Compound & Method & Remark & Result \\
\hline
a-Se-Si (10 at.% Si, balance Se) & DFT (r2SCAN) & a learned potential made the glass & static relative permittivity 7.201 \\
amorphous Zr71W29 oxide & DFT (r2SCAN) & a learned potential made the glass & static relative permittivity 18.744 \\
a-Ge0.13Sb0.09Te0.71Se0.07 & r2SCAN+rVV10 & a learned potential made the glass & static relative permittivity 35.4 \\
a-Hf0.82Sc0.13Mg0.05O1.89 & DFT (r2SCAN) & a learned potential made the glass & static relative permittivity 18.912 \\
amorphous Ga91Ge9 oxide & DFT (r2SCAN) & a learned potential made the glass & static relative permittivity 11.393 \\
a-Sn0.8Zr0.2O2 & DFT (r2SCAN) & a learned potential made the glass & static relative permittivity 15.442 \\
a-Zr0.41La0.3Hf0.21Sr0.08O1.77 & DFT (r2SCAN) & a learned potential made the glass & static relative permittivity 21.444 \\
amorphous aluminum silicon oxynitride (Si/(Al+Si) = 0.41, N/(N+O) = 0.12) & DFT (r2SCAN) & a learned potential made the glass & static relative permittivity 6.467 \\
a-Si0.62Mg0.38O1.62 & DFT (r2SCAN) & a learned potential made the glass & static relative permittivity 5.736 \\
amorphous Zn64Sn36 oxide & DFT (r2SCAN) & a learned potential made the glass & static relative permittivity 14.848 \\
a-Ti0.33Pb0.28Nb0.2Si0.19O1.82 & DFT (r2SCAN) & a learned potential made the glass & static relative permittivity 19.886 \\
amorphous zirconium aluminum oxynitride (Al/(Zr+Al) = 0.46, N/(N+O) = 0.31) & DFT (r2SCAN) & a learned potential made the glass & static relative permittivity 20.717 \\
amorphous silicon yttrium strontium lanthanum oxynitride (Y/(Si+Y+Sr+La) = 0.24, Sr/(Si+Y+Sr+La) = 0.17, La/(Si+Y+Sr+La) = 0.06, N/(N+O) = 0.18) & DFT (r2SCAN) & a learned potential made the glass & static relative permittivity 11.703 \\
a-La0.39Sc0.31Al0.3O1.5 & DFT (r2SCAN) & a learned potential made the glass & static relative permittivity 18.541 \\
a-Hf0.55Al0.45O1.78 & DFT (r2SCAN) & a learned potential made the glass & static relative permittivity 15.172 \\
a-O-La (40 at.% La, balance O) & DFT (r2SCAN) & a learned potential made the glass & static dielectric constant 27.33; high-frequency dielectric constant 4.31 \\